We ran r2SCAN on a substitutional Ca impurity at the Sr site in Pt$_{2}$SnSr$_{2}$ [P$\bar{1}$] (1 out of 12) and found that its lattice constant a is 5.898 Å, its lattice constant b is 5.885 Å, its lattice constant c is 8.428 Å, its mean distance from the doped site to its 15 nearest neighbours is 3.483 Å and its change in volume per atom is -0.769 %.
When Sn3Ge8Si [Cm] is calculated with r2SCAN, the lattice constant a is 15.46 Å, the lattice constant b is 4.134 Å and the lattice constant c is 9.921 Å.
When a substitutional Zn impurity at the In site in Ag$_{2}$In$_{2}$Se$_{3}$Te [C2] (1 out of 8) is calculated with r2SCAN, the lattice constant a is 13.51 Å, the lattice constant b is 6.155 Å, the lattice constant c is 6.226 Å, the mean distance from the doped site to its 4 nearest neighbours is 2.511 Å and the change in volume per atom is -1.862 %.
When TiNbCo4Ag2 [P-4m2] is calculated with PBEsol, the lattice constant a is 3.645 Å and the lattice constant c is 7.789 Å.